DFT results

## zinc blende indium monophosphide, geometry from r2SCAN plus rVV10 nonlocal correlation
HISS results
calculated E_g: 1.80 eV
expt.: band gap = 1.3 eV (300 K)